| Crystal | Space group | Functional | Remark | Bulk-to-shear modulus ratio | Compressional wave velocity [km s⁻¹] | Transverse acoustic velocity [km s⁻¹] | Mean sound velocity v_m [km s⁻¹] | Debye temperature (Θ_D) [K] | Minimum lattice thermal conductivity κ_min [W/m-K] |
|---|---|---|---|---|---|---|---|---|---|
| Zr2Co2Sn | No. 65 | r2SCAN | metallic, and in good metals electrons carry most of the heat | 2.00 | 5.08 | 2.78 | 3.10 | 355 | 0.87 |